DFT results

At the PET-MAD-S 1.6 (machine-learned potential) level, Ru7Al in Fm-3m shows a mean atomic volume of 13.6 Å³/atom. At the HSE06 level, Ge2STe in Cm, monoclinic (+1.5% biaxial strain in the (100) plane) shows a mean atomic volume of 24.6 Å³/atom. At the PET-MAD-S 1.6 (machine-learned potential) level, Mg2Cd5STe6 in R3m (-1.2% biaxial strain in the (0001) plane) shows a mean atomic volume of 32.7 Å³/atom. At the r2SCAN+SOC level, Au4SiP in R-3m shows a mean atomic volume of 18.1 Å³/atom. At the LDA level, MgLuNi2P2 in P-3m1, trigonal shows a mean atomic volume of 14.4 Å³/atom. According to PBEsol, Au3O in P-31m, trigonal has a mean atomic volume of 15.3 Å³/atom. At the PET-MAD-S 1.6 (machine-learned potential) level, Al2Se5 in I4/m, tetragonal (-1% biaxial strain in the (001) plane) shows a mean atomic volume of 24.9 Å³/atom. According to SevenNet-l3i5+D3(BJ) (machine-learned potential), calcium indate (CaIn2O4) in Cmcm, orthorhombic (+1.5% biaxial strain in the (100) plane) has a mean atomic volume of 13.1 Å³/atom.